Q: What does HSE06@PBE give for a sheet of In3Se2S (+0.5% biaxial strain in its plane)?
A: The computed smallest direct gap is 2.282 eV.